DFT results

Re4 cluster on Mo(110), lowest-energy structure found, unreacted with the surface | PBEsol (remark: the same calculation in r2SCAN+rVV10 missed its lab check) | binding energy per atom relative to isolated adatoms (positive = bound) 0.39 eV | single-atom removal energy, referenced to an isolated adatom on the surface 0.87 eV | per-atom energy with the bulk metal as zero 1.10 eV | cohesive energy per atom of the adsorbed cluster, including its bonding to the surface, vs. free atoms (positive = bound) 7.69 eV | dissociation energy into adsorbed 2-atom and 2-atom clusters 1.23 eV
TiC(100)-supported Sb_6 cluster (bare support), lowest-energy structure found, unreacted with the surface | PBEsol (remark: the same calculation in r2SCAN+rVV10 missed its lab check; a larger cell may hold a lower, longer shape) | binding energy per atom relative to isolated adatoms (positive = bound) 0.52 eV | single-atom removal energy, referenced to an isolated adatom on the surface 0.49 eV | cohesive energy per atom of the adsorbed cluster, including its bonding to the surface, vs. free atoms (positive = bound) 3.56 eV | dissociation energy into adsorbed 4-atom and 2-atom clusters -0.17 eV | dissociation energy into adsorbed 3-atom and 3-atom clusters 0.13 eV
adsorbed Zn cluster of size n = 2 on an isolated MoS₂ monolayer with a 1/16 fraction of S vacancies in its top S plane, lowest-energy structure found, unreacted with the surface | HSE06+D3(BJ)//r2SCAN+rVV10 (remark: the same calculation in r2SCAN+rVV10 missed its lab check; each separated part has a vacancy of its own; the flat form isn't level) | binding energy per atom relative to isolated adatoms (positive = bound) -0.22 eV | single-atom removal energy, referenced to an isolated adatom on the surface -0.45 eV
a 3-atom Au cluster on bare RuAl(110), lowest form found, unreacted with the surface | r2SCAN+rVV10 (remark: this method missed its lab check; the program warned about an electronic state; the slab's magnetism may be an artefact) | binding energy per atom relative to isolated adatoms (positive = bound) 0.12 eV | single-atom removal energy, referenced to an isolated adatom on the surface 0.27 eV | per-atom energy with the bulk metal as zero 0.02 eV | cohesive energy per atom of the adsorbed cluster, including its bonding to the surface, vs. free atoms (positive = bound) 3.80 eV